monoclinic calcium bismuth oxide CaBi2O4 (space group #15), oxygen-site vacancy, crystallographic site 8f, atomic coordinates (0.1, 0.06, 0.28) by r2SCAN with HSE06 band edges (remark: further charges may be stable) → free-to-bound emission linewidth at 300 K (hole capture in charge state +1) 0.70 eV
cubic PoO2 (space group #225), yttrium dopant on a polonium site, in the growth limit that most favours this defect by r2SCAN with HSE06 band edges (remark: further charges may be stable) → formation energy at the VBM for charge state +3 -0.36 eV, formation energy at the VBM for charge state +2 0.37 eV, formation energy at the VBM for charge state +1 0.94 eV, formation energy at the VBM for charge state -1 1.58 eV
(001)-oriented monoclinic BaSc2Si3O10 surface (space group #11), outermost layer 2 O (out of BaO2), subsurface Ba (out of BaO2) and Si2O2 by r2SCAN → surface energy per unit area 1.0 J m-2
Co2MnGe0.25Sn0.75 (space group #225), disordered solid solution by r2SCAN → E_form -0.2 eV atom⁻¹
(11-1)-oriented monoclinic lutetium niobium oxide LuNbO4 surface (space group #13), outermost layer O, subsurface 2 O, from the bulk band edges by HSE06 → ionization potential (IP) 8.3 eV
hexagonal GaN, calcium dopant on a gallium site paired with a nitrogen-site vacancy by r2SCAN → trap level Et − Ev (1+/2+) 0.31 eV, trap level Et − Ev (0/1+) 0.39 eV
KNbPdTe3 (space group P21/m) by r2SCAN+rVV10 → volume per atom 28 Å³ per atom
tetragonal mercury cadmium sulfide Hg3CdS4 (space group #121), sulfur-site vacancy, in the growth limit that most favours this defect by r2SCAN+rVV10 with HSE06 band edges (remark: further charges may be stable) → energy of defect formation with the Fermi level at the gap centre 0.51 eV